Calculated properties

## NiCu2Al (P4/mmm), Hg substituting for Al, 1 in 8
r²SCAN+SOC results
mean density of states in a window of roughly ±0.4 eV centred on EF: 0.398 states/eV per atom

## Pt3Se8Ta (P-3m1, no. 164), neutral Vac_Pt center (site 1 of 2), 36-atom cell
MS1 results
mean density of states in a window of roughly ±0.4 eV centred on EF: 0.420 states/eV per atom

## C4CrNbTa2 (R3m, no. 160), Zr_Nb center, 1 in 4
HSE06 results
mean density of states in a window of roughly ±0.4 eV centred on EF: 0.226 states/eV per atom
spin polarization near the Fermi level: -3.56 %
net μ_spin per cell: 9.975 μB
largest local magnetic moment (spin contribution): 2.502 μB

## CoMnNi6 (C2/m, no. 12), neutral Co_Mn center, 32-atom cell
r²SCAN results
mean density of states in a window of roughly ±0.4 eV centred on EF: 0.898 states/eV per atom
spin polarization near the Fermi level: -66.56 %
net μ_spin per cell: 37.82 μB
largest local magnetic moment (spin contribution): 3.634 μB

## A15 PdV3 (Pm-3n, no. 223), Ir_V center, 1 in 24
r²SCAN-L results
mean density of states in a window of roughly ±0.4 eV centred on EF: 1.283 states/eV per atom

## ordered Zr0.4Ti0.6C (R-3m, no. 166)
r²SCAN results
mean density of states in a window of roughly ±0.4 eV centred on EF: 0.144 states/eV per atom

## YNiSi (I41md), Co substituting for Ni, 1 in 10
HSE03 results
mean density of states in a window of roughly ±0.4 eV centred on EF: 0.565 states/eV per atom

## Ag3Pt (Pm-3m, no. 221)
PBEsol results
mean density of states in a window of roughly ±0.4 eV centred on EF: 0.361 states/eV per atom